Within r²SCAN, HfPoS [Pnma, No. 62] is found to have a formation energy of -1.2 eV/atom.

Ag11As [C2/m, No. 12] was studied in GGA-PBEsol, where its formation energy equals 0.0 eV/atom.

Within r2SCAN+rVV10, KLaPt4 [F-43m, No. 216] is found to have a formation energy of -0.8 eV/atom.

Within r2SCAN+rVV10, Pd2B [Pnnm, No. 58] is found to have a formation energy of -0.3 eV/atom.

ordered AgI0.5Br0.5 [R-3m, No. 166] was studied in r2SCAN+rVV10, where its formation energy equals -0.3 eV/atom.

V4RuRh2Pt [Pm] was studied in r²SCAN, where its formation energy equals -0.4 eV/atom.

Within r2SCAN+rVV10, LaIr5 [P6/mmm] is found to have a formation energy of -0.3 eV/atom.

RhPt5Sn2 [I4mm, No. 107] was studied in r²SCAN, where its formation energy equals -0.4 eV/atom.

CsBa2Sn6 [P-3m1] was studied in GGA-PBE, where its formation energy equals -0.5 eV/atom.

K2Pt3 [P-3m1] was studied in r2SCAN+rVV10, where its formation energy equals -0.1 eV/atom.

KAuAlP [P3m1] was studied in r²SCAN, where its formation energy equals -0.4 eV/atom.

Within r²SCAN, Zr3Sn8O22 [P21] is found to have a formation energy of -2.3 eV/atom.